Computed values

Co3MnN4 (I-42m)
functional: r2SCAN
interband imaginary permittivity ε″ at 0.5 eV: 90
interband imaginary permittivity ε″ at 0.75 eV: 68
interband imaginary permittivity ε″ at 1 eV: 47
interband imaginary permittivity ε″ at 1.25 eV: 33
interband imaginary permittivity ε″ at 1.5 eV: 27
interband imaginary permittivity ε″ at 2 eV: 22

monoclinic Pd8Si2Bi (C2/m)
functional: r2SCAN
interband imaginary permittivity ε″ at 3 eV: 11
interband imaginary permittivity ε″ at 5 eV: 6.0

tetragonal Nb2Ir9Cu (P4/mmm)
functional: r2SCAN
interband imaginary permittivity ε″ at 3 eV: 30
interband imaginary permittivity ε″ at 5 eV: 10

La3Cu4Ga4 (Immm)
functional: r2SCAN
interband imaginary permittivity ε″ at 3 eV: 8.7
interband imaginary permittivity ε″ at 5 eV: 7.7

tetragonal MoIrZn2 (P4mm)
functional: r2SCAN
interband imaginary permittivity ε″ at 0.5 eV: 14
interband imaginary permittivity ε″ at 0.75 eV: 11
interband imaginary permittivity ε″ at 1 eV: 14
interband imaginary permittivity ε″ at 1.25 eV: 14
interband imaginary permittivity ε″ at 1.5 eV: 18
interband imaginary permittivity ε″ at 2 eV: 27

tetragonal Ba2SrCaPt (P4/mmm)
functional: r2SCAN
interband imaginary permittivity ε″ at 3 eV: 5.3
interband imaginary permittivity ε″ at 5 eV: 2.3

tetragonal Ti5NbSn2 (I4/mmm)
functional: r2SCAN
interband imaginary permittivity ε″ at 0.5 eV: 72
interband imaginary permittivity ε″ at 0.75 eV: 49
interband imaginary permittivity ε″ at 1 eV: 40
interband imaginary permittivity ε″ at 1.25 eV: 34
interband imaginary permittivity ε″ at 1.5 eV: 29
interband imaginary permittivity ε″ at 2 eV: 20

monoclinic La3MgC4 (C2/m)
functional: r2SCAN
interband imaginary permittivity ε″ at 0.5 eV: 47
interband imaginary permittivity ε″ at 0.75 eV: 35
interband imaginary permittivity ε″ at 1 eV: 21
interband imaginary permittivity ε″ at 1.25 eV: 13
interband imaginary permittivity ε″ at 1.5 eV: 11
interband imaginary permittivity ε″ at 2 eV: 12

Ca2Pd3InGa4 (P-4m2)
functional: r2SCAN
interband imaginary permittivity ε″ at 0.5 eV: 92
interband imaginary permittivity ε″ at 0.75 eV: 46
interband imaginary permittivity ε″ at 1 eV: 32
interband imaginary permittivity ε″ at 1.25 eV: 25
interband imaginary permittivity ε″ at 1.5 eV: 18
interband imaginary permittivity ε″ at 2 eV: 8.2

tetragonal Ba2Pt4SnSb3 (P-4m2)
functional: r2SCAN
interband imaginary permittivity ε″ at 0.5 eV: 60
interband imaginary permittivity ε″ at 0.75 eV: 30
interband imaginary permittivity ε″ at 1 eV: 22
interband imaginary permittivity ε″ at 1.25 eV: 17
interband imaginary permittivity ε″ at 1.5 eV: 17
interband imaginary permittivity ε″ at 2 eV: 14

orthorhombic ZrAuSb2 (Amm2)
functional: r2SCAN
interband imaginary permittivity ε″ at 0.5 eV: 41
interband imaginary permittivity ε″ at 0.75 eV: 40
interband imaginary permittivity ε″ at 1 eV: 28
interband imaginary permittivity ε″ at 1.25 eV: 18
interband imaginary permittivity ε″ at 1.5 eV: 20
interband imaginary permittivity ε″ at 2 eV: 18

Zr2Te (C2/m)
functional: r2SCAN
interband imaginary permittivity ε″ at 3 eV: 16
interband imaginary permittivity ε″ at 5 eV: 8.8